DFT results

formula; symmetry; theory; net spin moment [μB per atom]
Li3Pb2Lu3Te8; R-3m, no. 166; r2SCAN+rVV10; 0.0